K2FeBr4 (P-1) | HSE | largest absolute integrated magnetization in any Fe atomic sphere 3.53 Bohr magnetons
Fe5Rh4Ir (P4/mmm) | r²SCAN | unscreened Drude plasma frequency ħω_p 5.38 eV | minimum unscreened plasma energy over polarizations 5.06 eV | lowest plasmon energy ħω_pl 19.20 eV | solar energy absorption of an opaque layer 42 % | luminous transmittance of a 10 nm thick film 17 % | hyperbolic bandwidth 0.00 eV
Cs3Dy3PaS8 (R-3m) | r²SCAN+rVV10 (remark: 4f levels left out) | theoretical Eg 0.4 eV
AcAu3Si (I4mm) | r²SCAN | plasma energy 4.69 eV | r.m.s. Fermi speed 6.52 ×10⁵ m/s | ρ0 × λ 16.1 ×10⁻¹⁶ Ω m² | smallest principal plasma frequency 4.57 eV | plasma frequency along the direction where it is highest 4.92 eV | ρλ product along the best axis 15.9 ×10⁻¹⁶ Ω m²
C28H40B2N8Ni (P-1) | r²SCAN+rVV10 | shortest H–C bond length 1.08 Å | shortest N–C bond length 1.34 Å | shortest N–B bond length 1.57 Å | shortest N–Ni bond length 1.87 Å
Sr2BiPoO6 (P2_1/c) | r²SCAN | heat of formation -2.0 eV/atom
Cr2O(PO4) (C2/c) | r²SCAN+U | theoretical Eg 1.1 eV
CsCuS3 (C2/c) | r²SCAN+rVV10 | m*_DOS (electrons) 2.3 mₑ | CB effective density of states at 300 K 9e+19 cm^-3 | energy separation between the two lowest conduction bands 0.16 eV | effective mass (holes) 1.2 mₑ | DOS effective mass m*_DOS (holes) 2.3 mₑ | effective valence band density of states (300 K) 8.9e+19 cm^-3
K2Ni2NpS4 (C2/m) | r²SCAN | electron effective mass 3.30 mₑ
CuMnSbO6 (P42nm) | r²SCAN+U | shear modulus μ 107 GPa | Young's modulus 276 GPa | Poisson's ratio (μ) 0.28 | density 6.09 g cm⁻³ | hydrostatic bulk modulus 211 GPa | universal elastic anisotropy index 1.9
Sc3Pd2PtIn3 (P-62m) | r²SCAN | L* value 79 | a* 4 | CIELAB b* 10 | chroma C* 10
ordered In0.5Ga0.5S (I4/mcm) | r²SCAN | indium electric field gradient (Vzz) -6.36 ×10²¹ V/m² | electric field gradient asymmetry η at the indium nucleus 0.00 | size of the In NMR quadrupolar coupling CQ 119 MHz | highest In NQR frequency 19.8 MHz | gallium electric field gradient (Vzz) -2.51 ×10²¹ V/m² | electric field gradient asymmetry η at the gallium nucleus 0.00